Computed values

compound & symmetry & system & method & remark & result \\
\hline
O vacancy with added N near the amorphous Al2O3/amorphous InGaZnO4 interface & - & distance from interface 2 into the amorphous InGaZnO4: 1.6 Å & hybrid DFT (HSE06) & one site in one model; includes a wider rearrangement of the stack; a lower structure may be missing; an unsure charge correction; not checked against measurements & nitrogen binding energy (positive when bound, relative to the free atom) for EF at the top of the valence band of amorphous InGaZnO4 4.44 eV; binding energy Eb referenced to an isolated N atom, positive for a bound state, for the Fermi level at the middle of the amorphous InGaZnO4 band gap 2.04 eV \\
gas-phase dissociation AsPhCl2⁺ → AsCl2 + Ph⁺ & - & - & ωB97M-V//ωB97X-D3(BJ) & not checked against measurements & E_diss at 0 K 2.11 eV \\
AlMe2Cl adsorbed on α-cristobalite SiO2(101) with 4.9 NH2 per nm² & - & adsorbed without dissociation, 0.61/nm² & r2SCAN+rVV10 & not checked against measurements; counts from the monomer, though the vapour can be largely dimers; the surface is metastable, as it has a lower form & ΔE_ads (negative means binding) -1.80 eV \\
hcp Ru(0001) / D513 Pd2Al3(11-20) junction & - & bottom-up, matched 12:2 in-plane cells, ≤ 2.4% lattice strain, aligned close-packed directions & DFT (r2SCAN) & this method missed its lab check; an idealized interface & work of adhesion between lower ruthenium and upper Pd2Al3 3.56 J/m^2 \\
gaseous ZrCpBr2 & - & name: dibromo(cyclopentadienyl)zirconium & ωB97M-V//ωB97X-D3(BJ) & a ground state's spin is unsure & contribution of zirconium 4d atomic orbitals to the molecular orbital holding the excess electron in the relaxed anion 71 %; contribution of carbon 2p atomic orbitals to the molecular orbital holding the excess electron in the relaxed anion 14 %; contribution of bromine 4p atomic orbitals to the molecular orbital holding the excess electron in the relaxed anion 9 %; contribution from outside the free atoms' occupied shells to the extra electron's orbital in the optimised anion 5 %; r.m.s. radius of the attached electron's orbital in the geometry-optimised anion 1.8 Å \\
gaseous Hf(MeCp)Me(OMe) & - & name: methoxo(methyl)(methylcyclopentadienyl)hafnium & binary-encounter-Bethe (BEB) theory on Hartree-Fock orbitals with an ωB97M-V threshold & not checked against measurements; Hartree-Fock's electronic state may differ from DFT's & rate coefficient for ionization by electron impact (Maxwell–Boltzmann distribution, k_BT_e = 2 eV) 1.9e-15 m³/s; rate coefficient for ionization by electron impact (Maxwell–Boltzmann distribution, k_BT_e = 3 eV) 9.2e-15 m³/s; rate coefficient for ionization by electron impact (Maxwell–Boltzmann distribution, k_BT_e = 5 eV) 4.4e-14 m³/s; rate coefficient for ionization by electron impact (Maxwell–Boltzmann distribution, k_BT_e = 10 eV) 1.9e-13 m³/s \\
SrPtIn4 & Cmcm & r2SCAN structure, axes a < c < b & r2SCAN with spin–orbit coupling & - & (ρ₀λ)_a, constant mean free path 14.4 ×10⁻¹⁶ Ω m²; ρ₀λ product along b (constant mean free path approximation) 26.1 ×10⁻¹⁶ Ω m²; ρ₀λ product along c (constant mean free path approximation) 20.7 ×10⁻¹⁶ Ω m²; resistivity scaling figure of merit ρλ (constant-λ approximation, from orientation-averaged σ) 19.2 ×10⁻¹⁶ Ω m² \\
monoclinic O2Zr & - & C atom occupying an O lattice site (C_O), charge +2, spin 1, on the O site with 3 Zr at a mean 2.09 Å, about C1 symmetry, nucleus: O with 4 Zr at 2.13 to 2.32 Å, 2.58 Å from the atom with the most spin & DD-PBE0 on HSE06 geometries & this charge is never the stable one; the ground state is unsure & ¹⁷O isotropic hyperfine coupling constant -11.0 MHz; axial component of the ¹⁷O hyperfine tensor, (A∥ − A_iso)/2 -2.90 MHz; ¹⁷O nuclear quadrupole coupling e²Qq/h -0.98 MHz; N↑ − N↓ in the atom's Voronoi cell 0.040 electrons \\